DFT results

| Crystal | System | Theory | Remark | Result |
|---|---|---|---|---|
| F-substituted m-HfO2(-111), initially bare, with 5.3 O per nm² removed and 2 F added for each | lateral cell area of 1.31 nm² | rev-vdW-DF2//r2SCAN+rVV10 | - | E_vac(modified) − E_vac(unmodified), each relative to the potential deep in the slab 1.49 eV |
| amorphous In-Ga-Zn oxide (In:Ga:Zn = 1:1:4) | O atom (bonded to 1 Ga and 3 Zn; 3.12 Å from the defect) at an O vacancy holding one H (charge +1; as H on metal; the missing O was bonded to 1 In and 3 Zn; nearest metals Zn at 1.9 Å, Zn at 1.9 Å, Zn at 1.9 Å, In at 2.4 Å and Zn at 3.4 Å) | r²SCAN | such values missed their lab check; a learned potential made the glass | ¹⁷O NMR quadrupolar coupling parameter C_Q 2.46 MHz; asymmetry parameter of the nuclear quadrupole interaction 0.89 |
| gas-phase reaction WOBr4 → WOBr3 + Br | - | a collision-limit estimate on ωB97M-V//PBE0-D3(BJ) | not checked against measurements | common logarithm of an upper bound on the high-pressure-limit rate constant in s⁻¹ at 200 °C -1.8; common logarithm of an upper bound on the high-pressure-limit rate constant in s⁻¹ at 300 °C 1.6; common logarithm of an upper bound on the high-pressure-limit rate constant in s⁻¹ at 400 °C 3.9 |
| zinc-blende CSi | Sb replacing C, charge state +1, free-carrier scattering neglected, defect concentration 1 × 10²⁰ cm⁻³, T = 300 K, RTA | HSE06 (partly with r2SCAN force constants) + T-matrix and Boltzmann transport | the same calculation in r2SCAN missed its lab check on dopants that give free carriers; the defect's scattering is probably a little low; may not be converged in the phonon mesh | frequency below which phonons carry 50% of the heat 2.6 THz; MFP below which phonons contribute 50% of the lattice thermal conductivity 690 nm |
| Rh(c-CCHCHCHCH)(CH2CHCHCH2) adsorbate on the (211) facet of Rh | - | rev-vdW-DF2 | - | adsorbate net charge from Bader charge analysis -0.29 e; ΔΦ (after minus before adsorption) at one adsorbate per 1.78 nm² -0.68 eV; largest harmonic frequency of the adsorbed species 3112 cm^-1 |
| PH3 adsorbed on a bare TiSi2 (C54) (001) slab | coverage 0.64 per nm², reacted: split into PH2 (on Si and Ti) and H (on Si and Ti), 1 P-H bond opened | r2SCAN+rVV10 | not checked against measurements; the thin slab distorts; the surface is metastable, as it has a lower form; other products may be lower | energy of reactive adsorption from the gas phase, negative for exothermic adsorption -1.46 eV |
| Ru(0001) with 4.0×10¹⁴ Cl/cm² on its terrace | etch step *RuCl3 + *Cl → RuCl4(g) (the Ru is an adatom, and takes Cl from the terrace), lateral cell area of 1.01 nm² | r2SCAN+rVV10 | not checked against measurements; a structure isn't fully relaxed; the open-shell product is less sure | ΔE_r for forming the separated products 6.14 eV; desorption energy of the gaseous reaction product 6.40 eV; E_des (from the most stable adsorbed form found) 6.48 eV |
| amorphous Ga-Zn oxide (Ga:Zn = 1:5) | 11 O atoms (those within 4 Å of the defect) at an O vacancy holding one H (charge +1; as H on metal; the missing O was bonded to 1 Ga and 3 Zn; nearest metals Zn at 1.5 Å, Zn at 2.1 Å, Zn at 2.1 Å, Ga at 2.4 Å and Zn at 3.4 Å) | r²SCAN | not checked against measurements; a learned potential made the glass; without the cell's charged background, about 0.2 eV higher per unit of positive charge | mean O 1s binding energy shift in the initial-state approximation, relative to the same atoms without the defect 0.14 eV |
| uncovered (110) face of molybdenum | C atom (in C8H13Pt; bonded to 3 C, and to Mo of the surface) of the adsorbed product of the step Pt(MeCp)Me3 → Pt(MeCp)Me2* + Me*, at a coverage of 0.89/nm² | PBEsol ΔSCF on r2SCAN+rVV10 geometries | not checked against measurements; the product may have lower forms | core-level C 1s binding-energy shift (relative to C bonded to 3 C and Pt in gaseous Pt(MeCp)Me3, after adding the adsorbate-free surface's work function) -1.74 eV |
| the reaction TiCpCl3* + H* → TiCl3* + CpH* on Al-terminated γ-TiAl(110) | - | optB88-vdW//rev-vdW-DF2 | this method puts whole depositions too far uphill | reaction energy for separately adsorbed reactants and products 0.34 eV |
| product complex that precedes separation into Mo(NH2)Cl4 and SiCl(NH2)3 in the vapor-phase MoCl5 + Si(NH2)4 reaction | doublet; second reactant: a molecular model of an amino group; surface modeled: silicon nitride | r2SCAN-D4//ωB97X-D3(BJ) | not checked against measurements | relative enthalpy ΔH at 298 K (isolated reactants taken as zero) -130.3 kJ/mol |
| m-ZrO2 (P21/c) with Ge on 6.25% of cation sites, dopants filling adjacent cation planes in turn normal to the polar-phase b axis | σ = 0, Zr30Ge2O64 supercell | GGA-PBEsol | not checked against measurements | theoretical band gap E_g (counting any defect levels) 3.42 eV |
| Ga2O3 in the amorphous phase | Ga atom (with a share of the trapped electrons; neighbours O at 1.90, 1.91 and 1.92 Å; nearest metal Ga at 2.41 Å; 1.71 Å from the defect) at an O vacancy holding one H (charge -1; as H on metal; the missing O was bonded to 3 Ga; nearest metals Ga at 1.7 Å, Ga at 1.9 Å, Ga at 2.3 Å, Ga at 3.4 Å and Ga at 3.6 Å) | r²SCAN | not checked against measurements; a learned potential made the glass; metals trap two of the electrons, and in HSE06 such forms are almost never as stable as charge +1; without the cell's charged background, about 0.2 eV higher per unit of positive charge; with the core hole its sign may differ | initial-state Ga 1s core-level binding energy shift relative to the Ga average in the defect-free film -0.02 eV; initial-state ΔBE(Ga 1s) vs. the same atom without the defect -0.01 eV |
| Zn in place of one Si atom in the top plane of the Mo/Si-terminated tetragonal MoSi2(110) surface | - | r2SCAN+rVV10 on rescaled rev-vdW-DF2 geometries | the same calculation in rev-vdW-DF2 missed its lab check on pure metals | Zn-for-Si substitution energy vs. solid zinc and silicon 0.26 eV; E_seg (vs. equivalent site 4.5 Å deep, negative when this site is preferred) -0.96 eV |
| reaction Ni(iPr-amd)2* → Ni(iPr-amd)* + iPr-amd* on Al/Ni-terminated NiAl(110) precovered with 0.6 iPr-amd per nm² | 1.64 nm² cell, iPr-amd: N,N'-diisopropylacetamidinate | harmonic transition-state theory on optB88-vdW//rev-vdW-DF2 | the same calculation in rev-vdW-DF2 missed its lab check on clean surfaces' barriers; the barrier may be far too high, as the top wasn't joined to the reactant; no saddle, as the path falls straight to the products; may be too fast, as any rise to the separated fragments isn't counted | log10(k_f/s⁻¹) at 200 °C 5.3; log10(k_f/s⁻¹) at 300 °C 5.9; log10(k_f/s⁻¹) at 400 °C 6.3 |
| amorphous InGaZnO4 quenched at 270 K/ps | Zn atom (bonded to 4 O; 2.01 Å from the defect) at an O vacancy (charge +2; the missing O was bonded to 1 In, 1 Ga and 1 Zn; nearest metals In at 1.9 Å, Zn at 2.0 Å, Ga at 2.5 Å, Ga at 3.1 Å and Ga at 3.3 Å) | r²SCAN | not checked against measurements; a learned potential made the glass; without the cell's charged background, about 0.2 eV higher per unit of positive charge; with the core hole its sign may differ | initial-state Zn 1s core-level binding energy shift relative to the Zn average in the defect-free film 0.45 eV; initial-state ΔBE(Zn 1s) vs. the same atom without the defect 0.69 eV |
| SiH4 adsorbed on α-cristobalite SiO2(101) with 4.9 F per nm² | not dissociated, surface concentration 0.61E14 cm-2 | RPA+rSE@PBEsol//r2SCAN+rVV10 | not checked against measurements | E_ad (negative values indicate attraction to the surface) -0.18 eV |
| the aqueous cleavage of the Si-N bond of Si(NH2)(OH)2-N(SiH3)2 (a cluster model of silicon nitride) by water (helped by H3PO4) | 3 further explicit waters, etchant at 1 mol/L, associative path | PBE0-D3(BJ)/SMD//B3LYP-D4 | this method missed its lab check; ωB97M-V's Si-N barriers are far below those from measured etch rates | overall free-energy barrier ΔG‡ (25 °C, largest climb from the reactants or any earlier minimum) 34.0 kJ/mol; log10 of the reaction rate per bond in 1/s from the Eyring equation at 25 °C with 1 M etchant 6.8 |
| aqueous [Ba(HO2)(OH)(H2O)6] | distorted dodecahedral, singlet, ligand bound by 1 O, protonated at O; ligand, in any protonation state: peroxide | ωB97M-V/SMD//B3LYP-D4 with no outer waters | - | intrinsic atomic orbital partial charge on barium 1.84 e; Σq_IAO over the HO2 ligand -0.75 e; mean IAO partial charge on the H₂O ligands -0.04 e; intrinsic atomic orbital (IAO) charge of the hydroxo ligand -0.83 e; max q_IAO(H) 0.423 e |
| dissociative electron ionisation of an isolated CuClBr molecule into CuCl⁺, atomic bromine and 2 outgoing electrons | - | r2SCAN-D4//ωB97X-D3(BJ) | not checked against measurements | thermochemical onset at 0 K 12.62 eV |
| SiH2I2 adsorbed on Cu(111) | - | detailed balance with unit sticking on optB88-vdW//rev-vdW-DF2 | the same calculation in rev-vdW-DF2 missed its lab check on binding energies; an adsorbate has partly split; some starts fell apart, so it may be short-lived | log10(k_d/s⁻¹) for desorption at 200 °C -4.9; log10(k_d/s⁻¹) for desorption at 300 °C -1.2; log10(k_d/s⁻¹) for desorption at 400 °C 1.3 |
| I_Ta defect 0.8 Å beneath the Si-terminated (10-12) surface of TaSi2 | I moves off-site on relaxation | RPBE on rescaled rev-vdW-DF2 geometries | the same calculation in rev-vdW-DF2 missed its lab check on pure metals; a host atom moved far off its site; reference state: metastable, as a structure with a displaced host atom lies lower | E_seg (vs. equivalent site 4.2 Å deep, negative when this site is preferred) -5.91 eV |
| adsorbed Ni(CH3C(O)CHC(CH2)O) on Ni(111) | - | RPBE//rev-vdW-DF2 | the same calculation in rev-vdW-DF2 missed its lab check | formation energy referenced to solid Ni and gas-phase CH4, H2O and H2 7.59 eV |
| rock salt ZnO with Sr on 25% of the cation sites | stress-free, one quasi-random Zn36Sr12O48 cell | r2SCAN+rVV10 | - | volume per cation site 23.39 Å^3 |